First-principles data

YScTaNbO8 (P2) by B3LYP (remark: doubtful: it includes the strain energy of another functional's geometry) => ΔE_mix vs. P2 YScTa2O8 and P2 YScNb2O8 -6.898 meV per atom
ZrO2 (P42/nmc), niobium-for-zirconium substitution, 1/8 substitution by mBJ => net spin magnetisation per cell 1 μB, largest local spin magnetic moment μ_spin 0.900 μB